| formula | space group | theory | result |
|---|---|---|---|
| ZrTiSbP | P-6m2, No. 187 | r2SCAN meta-GGA | free-carrier plasma frequency 2.19 eV; √⟨v_F²⟩ 3.40 ×10⁵ m/s; product of resistivity and mean free path 38.1 ×10⁻¹⁶ Ω m²; minimum plasma energy ħω_p 1.93 eV; max. plasma freq. 2.31 eV; resistivity scaling figure of merit ρλ for the best axis 33.5 ×10⁻¹⁶ Ω m² |
| barium palladium arsenide BaPd4As3 | P4/mmm, No. 123 | r2SCAN meta-GGA | free-carrier plasma frequency 4.20 eV; √⟨v_F²⟩ 5.12 ×10⁵ m/s; product of resistivity and mean free path 14.7 ×10⁻¹⁶ Ω m²; minimum plasma energy ħω_p 1.83 eV; max. plasma freq. 4.98 eV; resistivity scaling figure of merit ρλ for the best axis 10.6 ×10⁻¹⁶ Ω m² |
| intermetallic ScMgAgAu | F-43m, No. 216 | r2SCAN meta-GGA | free-carrier plasma frequency 5.82 eV; √⟨v_F²⟩ 6.78 ×10⁵ m/s; product of resistivity and mean free path 10.2 ×10⁻¹⁶ Ω m² |
| intermetallic Ti2Au6In | C2/m, No. 12 | r2SCAN meta-GGA | free-carrier plasma frequency 2.84 eV; √⟨v_F²⟩ 3.87 ×10⁵ m/s; product of resistivity and mean free path 24.7 ×10⁻¹⁶ Ω m²; minimum plasma energy ħω_p 2.45 eV; max. plasma freq. 3.21 eV; resistivity scaling figure of merit ρλ for the best axis 19.3 ×10⁻¹⁶ Ω m² |